Simulation summary

| compound | space group | system | theory | remark | result |
|---|---|---|---|---|---|
| HfZrO4 (HZO) | No. 7 | complex formed by an O monovacancy and a H interstitial, polar orthorhombic phase, Hf and Zr in alternate (001) planes, charge -2, spin 1/2, on the O site with 1 Hf and 2 Zr at a mean 2.11 Å, about C1 symmetry, nucleus: Hf with 7 O at 2.05 to 2.24 Å, 3.55 Å from the atom with the most spin | HSE06 | - | N↑ − N↓ in the atom's Voronoi cell 0.003 electrons; Nd↑ − Nd↓ in the atom's PAW sphere 0.002 electrons |
| gas-phase dissociative electron attachment e⁻ + 4-NCC6H4NH2 → C7H5N2⁻ (SMILES N#Cc1ccc([NH])cc1) + H | - | parent molecule: 4-aminobenzonitrile | CCSD(T)//ωB97X-D3(BJ) | not checked against measurements | thermochemical onset at 0 K 1.48 eV |